Computed values

one Br atom on free-standing graphene with a divacancy whose 4 rim atoms are replaced by N and O in turn / HSE06-D3(BJ) on r2SCAN+rVV10 geometries (remark: r2SCAN+rVV10 missed the one such barrier measured; bonds of the sheet break open; partly strain, at r2SCAN+rVV10's lattice constant) / energy relative to the free atom (at the transition state for passing through) 2.27 eV / energy relative to ½ Br2 (at the transition state for passing through) 3.42 eV / energy relative to an adatom on the pristine sheet (at the transition state for passing through) 2.85 eV
one O atom on free-standing graphene with a six-atom hole (one ring) whose 6 rim atoms each carry one F / HSE06-D3(BJ) on r2SCAN+rVV10 geometries (remark: r2SCAN+rVV10 missed the one such barrier measured; partly strain, at r2SCAN+rVV10's lattice constant) / energy relative to the free atom (at the transition state for passing through) -1.11 eV / energy relative to ½ O2 (at the transition state for passing through) 1.57 eV / energy relative to an adatom on the pristine sheet (at the transition state for passing through) 0.49 eV
single Re atom on freestanding pristine monolayer 1T-PtS2 / rev-vdW-DF2 on r2SCAN+rVV10 geometries (remark: the same calculation in r2SCAN+rVV10 missed its lab check; may not be converged) / energy relative to the free atom (at the transition state for passing through) -3.66 eV
one O atom on free-standing monolayer 1H-MoS2 with two S vacancies, one in each face and as close as they can be / rev-vdW-DF2 on r2SCAN+rVV10 geometries (remark: r2SCAN+rVV10 missed the one such barrier measured; bonds of the sheet break open; partly strain, at r2SCAN+rVV10's lattice constant) / energy relative to the free atom (at the transition state for passing through) -5.93 eV / energy relative to ½ O2 (at the transition state for passing through) -2.87 eV / energy relative to an adatom on the pristine sheet (at the transition state for passing through) -2.31 eV
one Se atom on free-standing single-layer 1H-MoS2 with an opposite-face S divacancy of minimal separation / r2SCAN+rVV10 (remark: r2SCAN+rVV10 missed the one such barrier measured; bonds of the sheet break open) / energy relative to the free atom (at the transition state for passing through) -1.53 eV / energy relative to an adatom on the pristine sheet (at the transition state for passing through) -0.02 eV